compound & symmetry & case & method & result \\
\hline
Eu$_{2}$C$_{6}$HS & P3m1, #156 & - & DFT-r2SCAN & density 5.21 g/cm³; energy above competing phases 28 meV/atom; cohesive energy 6.14 eV/atom; states at Fermi level 0.18 per eV per atom \\
ThSbI & Pnma, #62 & spin polarization neglected & r2SCAN+rVV10 & density 7.98 g/cm³; cohesive energy 4.51 eV/atom \\
Mn8Co3Ni2Pd3 & Pm-3m & - & DFT-r2SCAN & density 8.29 g/cm³; cohesive energy 4.13 eV/atom; states at Fermi level 0.189 per eV per atom \\
Cs$_{2}$AuAs & Cmcm, #63 & - & DFT-r2SCAN & density 6.04 g/cm³; energy above competing phases -43 meV/atom; cohesive energy 2.53 eV/atom \\